LDA run on monoclinic InGaO3 in C2/m, at 5 GPa (remark: doubtful) finished: directional harmonic mean hole mass ⟨1/mh*⟩⁻¹ = 1.929 mₑ
PBEsol run on BeSeO4 in I-4, in the unit cell of BeSO4 (remark: doubtful) finished: directional harmonic mean hole mass ⟨1/mh*⟩⁻¹ = 2.472 mₑ
GLLB-SC run on WMoSe2Te2 in P3m1 finished: directional harmonic mean hole mass ⟨1/mh*⟩⁻¹ = 1.055 mₑ
LDA run on AgH4AsO4 in P2/m finished: directional harmonic mean hole mass ⟨1/mh*⟩⁻¹ = 1.372 mₑ